DFT results

Compound & Symmetry & Functional & Remark & Bulk modulus [GPa] \\
\hline
Mn₂GaSi & #123 & r2SCAN & doubtful & 141 \\
Cd5S2SeTe2 & R3m & PET-OMat-S (machine-learned potential) & - & 42 \\
IrCo₃Al₄ & #123 & PET-OMat-S (machine-learned potential) & - & 186 \\
Nb5Pt & Cmmm & PBEsol & - & 207 \\
CoNiCu & Imm2 & MACE-MPA-0 (machine-learned potential) & - & 174 \\
Sn3S3Se2Te & P3m1 & r2SCAN+rVV10 & - & 32 \\
Lu₂BiTe & #166 & PBEsol & - & 66 \\
Ti₂Zn & #189 & PET-OMat-S (machine-learned potential) & doubtful: the cell is unstable against strain in DFT & 98 \\